| Formula | Symmetry | Case | Method | Remark | Result |
|---|---|---|---|---|---|
| α-quartz silica | P3221, trigonal | C_Si–Ga_Si pair, charge -1, C1 symmetry, local vibrational mode: the 5th highest of 5, in a phonon gap | DFT-r2SCAN | may lie within the host's longitudinal optical band | angle of the motion from the c axis (for the defect's C) 61 degrees |
| hexagonal La2O3 | P-3m1 | Zr on La's site next to interstitial O, charge -1, C3 but nearly C3v symmetry, local vibrational mode: the highest of 2, an asymmetric Zr-O-O stretch | DFT-r2SCAN | - | angle of the motion from the c axis (for the defect's O) 0 degrees |
| alpha-alumina | R-3c, rhombohedral | C_Al–C_Al pair, charge -4, C1 symmetry, local vibrational mode: the 4th highest of 5, shared by the defect's C and C | DFT-r2SCAN | - | angle of the motion from the c axis (for the other of the defect's two C) 28 degrees |
| wurtzite gallium nitride | P63mc, hexagonal | Li_Ga, charge 0, Cs but nearly C3v symmetry, local vibrational mode: the 4th highest of 5, in a phonon gap | DFT-r2SCAN | - | angle of the motion from the c axis (for the defect's Li) 71 degrees |